DFT results

| Crystal | Symmetry | Case | Theory | Remark | Result |
|---|---|---|---|---|---|
| 4H-silicon carbide | - | Si vacancy defect, 4H host, defect of charge -4 at the Si site having 4 C atoms between 1.88 and 1.89 Å away | DFT (r2SCAN) | such values missed their lab check; the frozen core may make Si's shifts 10 to 20% too large | initial-state Si 2p core-level binding-energy shift relative to the perfect crystal, averaged over 5 atoms 3.0 Å from the defect center (3rd highest value among 3 site types at that distance) -1.91 eV; ΔE$_B$(Si 2p) relative to the perfect crystal (initial state, mean of 4 atoms 3.0 Å from the defect centre, 2nd highest value among 3 kinds of site there) -1.87 eV; initial-state ΔE$_B$(Si 2p) w.r.t. perfect crystal (mean of 3 atoms at r = 3.0 Å from defect center, highest-valued of 3 site types at this r) -1.80 eV |
| silicon | - | F-O pair ($\mathrm{F_{i}}$–$\mathrm{O_{i}}$), charge state -1 | DFT (r2SCAN) | such values missed their lab check; one k-point can split like atoms by about 0.3 eV; the frozen core may make Si's shifts 10 to 20% too large | ΔE$_B$(Si 2p) relative to the perfect crystal (initial state, mean of 4 atoms 3.6 Å from the defect centre) -0.30 eV; initial-state shift in Si 2p core-electron binding energy (ΔCEBE) from its perfect-crystal value, for a single atom 4.3 Å from the defect center -0.28 eV; initial-state shift in Si 2p core-electron binding energy (ΔCEBE) from its perfect-crystal value, for a single atom 4.4 Å from the defect center -0.26 eV; initial-state shift in Si 2p core-electron binding energy (ΔCEBE) from its perfect-crystal value, for a single atom 4.8 Å from the defect center -0.34 eV; initial-state shift in Si 2p core-electron binding energy (ΔCEBE) from its perfect-crystal value, for a single atom 5.1 Å from the defect center -0.44 eV |
| beta-Si3N4 | P63/m | C on Si's site next to interstitial H, charge -3 | DFT (r2SCAN) | such values missed their lab check; the frozen core may make Si's shifts 10 to 20% too large | initial-state shift in Si 2p core-electron binding energy (ΔCEBE) from its perfect-crystal value, for a single atom 2.2 Å from the defect center -2.05 eV; Si 2p binding energy shift from the defect-free crystal in the initial-state approximation, for one atom 2.9 Å from the defect centre (lower value of 2 site types at this distance) -1.54 eV; Si 2p BE(defective) − BE(pristine), initial state only, single atom, higher-valued of 2 kinds of site at 2.9 Å from the defect centre -1.21 eV; initial-state shift in Si 2p core-electron binding energy (ΔCEBE) from its perfect-crystal value, for a single atom 3.0 Å from the defect center -1.35 eV; initial-state shift in Si 2p core-electron binding energy (ΔCEBE) from its perfect-crystal value, for a single atom 3.1 Å from the defect center -2.12 eV; initial-state shift in Si 2p core-electron binding energy (ΔCEBE) from its perfect-crystal value, for a single atom 3.2 Å from the defect center -2.20 eV |
| α-quartz silica | - | Sn-Li pair ($\mathrm{Sn_{Si}}$–$\mathrm{Li_{i}}$), charge state +1 | DFT (r2SCAN) | such values missed their lab check | Si 2p binding energy shift from the defect-free crystal in the initial-state approximation, for one atom 4.0 Å from the defect centre (lower value of 2 site types at this distance) 0.97 eV; Si 2p BE(defective) − BE(pristine), initial state only, single atom, higher-valued of 2 kinds of site at 4.0 Å from the defect centre 1.16 eV |